DFT results

Q: What does DD-RSH-CAM give for B at an interstitial site ($\mathrm{B_{i}}$) in ferroelectric orthorhombic zirconia (remark: a lower state may be missing; this method missed its lab check)?
A: The highest stable charge is 3 e and the lowest stable charge is -1 e.

Task: estimate the HSE06 hybrid DFT result for a substitutional S impurity at the O site ($\mathrm{S_{O}}$) in YAG (YAG) (remark: a further charge may be stable).
Answer: highest stable charge 6 e and lowest stable charge 0.00 e

Q: What does r2SCAN+rVV10 with HSE06 band edges give for a substitutional Al impurity at the Hf site ($\mathrm{Al_{Hf}}$) in 1T-hafnium disulfide (remark: a further charge may be stable; this method missed its lab check)?
A: The highest stable charge is 0.00 e and the lowest stable charge is -1 e.

Task: estimate the HSE06 hybrid DFT result for a substitutional F impurity at the As site ($\mathrm{F_{As}}$) in cubic boron arsenide.
Answer: highest stable charge 1 e and lowest stable charge -1 e

Task: estimate the r2SCAN+rVV10 with HSE06 band edges result for a substitutional C impurity at the B site ($\mathrm{C_{B}}$) in h-boron nitride in P6$_3$/mmc (remark: this method missed its lab check).
Answer: highest stable charge 1 e and lowest stable charge -1 e

Task: estimate the HSE06 hybrid DFT result for S on O's site in ZnInGaO4 in R3m (on the 3a site with 1 Ga + 3 Zn neighbours at a mean 1.98 Å) (remark: a further charge may be stable).
Answer: highest stable charge 6 e and lowest stable charge 0.00 e

Task: estimate the HSE06 hybrid DFT result for interstitial Al in 2H-MoS2 in P63/mmc (remark: a further charge may be stable; a charge may not be stable; a lower state may be missing; this method missed its lab check).
Answer: highest stable charge 3 e

Q: What does r2SCAN with HSE06 band edges give for P on Si's site in Si2ON2 in Cmc21 (remark: this method missed its lab check)?
A: The highest stable charge is 1 e and the lowest stable charge is -1 e.

Task: estimate the HSE06 hybrid DFT result for substitutional Sc ($\mathrm{Sc_{C}}$) in cubic diamond (carbon) (remark: not checked against measurements).
Answer: highest stable charge 1 e and lowest stable charge -1 e

Task: estimate the HSE06 hybrid DFT result for a substitutional Cr impurity at the Zn site ($\mathrm{Cr_{Zn}}$) in cubic ZnTe (zinc telluride) in F$\bar{4}$3m (remark: a charge may not be stable; this method missed its lab check).
Answer: highest stable charge 1 e

Q: What does HSE06 hybrid DFT give for a substitutional Ru impurity at the Si site ($\mathrm{Ru_{Si}}$) in zinc blende silicon carbide (remark: a charge may not be stable)?
A: The highest stable charge is 2 e.

Task: estimate the DD-RSH-CAM result for a substitutional Zn impurity at the Ge site ($\mathrm{Zn_{Ge}}$) in rutile germanium dioxide in P4$_2$/mnm (remark: a further charge may be stable).
Answer: highest stable charge 0.00 e and lowest stable charge -2 e

Q: What does HSE06 hybrid DFT give for interstitial Mg in monoclinic As2Se3 in P21/c (remark: a further charge may be stable; a lower state may be missing; this method missed its lab check)?
A: The highest stable charge is 2 e and the lowest stable charge is 0.00 e.

Q: What does DD-RSH-CAM give for Cu at an interstitial site ($\mathrm{Cu_{i}}$) in 2H-tungsten diselenide (remark: a lower state may be missing; a further charge may be stable; this method missed its lab check)?
A: The highest stable charge is 1 e and the lowest stable charge is 0.00 e.

Q: What does DD-RSH-CAM give for W on Ge's site in zinc-blende GeSi in F-43m?
A: The highest stable charge is 0.00 e and the lowest stable charge is -1 e.

Q: What does HSE06 hybrid DFT give for Ag on Si's site in diamond cubic Si in Fd-3m?
A: The highest stable charge is 1 e and the lowest stable charge is -1 e.

Task: estimate the HSE06 hybrid DFT result for K at an interstitial site ($\mathrm{K_{i}}$) in monoclinic WO$_3$ (tungsten trioxide) in P2$_1$/c (remark: a lower state may be missing; this method missed its lab check).
Answer: highest stable charge 1 e and lowest stable charge 0.00 e

Q: What does r2SCAN+rVV10 with HSE06 band edges give for a substitutional Ca impurity at the In site ($\mathrm{Ca_{In}}$) in cubic indium phosphide in F$\bar{4}$3m (remark: this method missed its lab check)?
A: The highest stable charge is 0.00 e and the lowest stable charge is -1 e.

Task: estimate the DD-RSH-CAM result for interstitial H in Pb2ZrTiO6 in R3m (remark: a lower state may be missing; this method missed its lab check).
Answer: highest stable charge 1 e and lowest stable charge -1 e

Q: What does r2SCAN with HSE06 band edges give for Be on Cu's site in Cu2O in Pn-3m (remark: this method missed its lab check)?
A: The highest stable charge is 1 e and the lowest stable charge is -1 e.

Q: What does r2SCAN with HSE06 band edges give for Cl at an interstitial site ($\mathrm{Cl_{i}}$) in rutile titanium dioxide in P4$_2$/mnm (remark: a lower state may be missing; the guest may have taken a host atom's site)?
A: The highest stable charge is 1 e and the lowest stable charge is -1 e.

Task: estimate the r2SCAN with HSE06 band edges result for Re on Si's site in alpha-quartz SiO2 in P3221 (remark: a further charge may be stable).
Answer: highest stable charge 2 e

Task: estimate the HSE06 hybrid DFT result for Zn on Ge's site in diamond-cubic Ge in Fd-3m (remark: a further charge may be stable; this method missed its lab check).
Answer: highest stable charge 0.00 e and lowest stable charge -2 e

Task: estimate the HSE06 hybrid DFT result for Li at an interstitial site ($\mathrm{Li_{i}}$) in t-tellurium (remark: a lower state may be missing; this method missed its lab check).
Answer: highest stable charge 1 e and lowest stable charge 0.00 e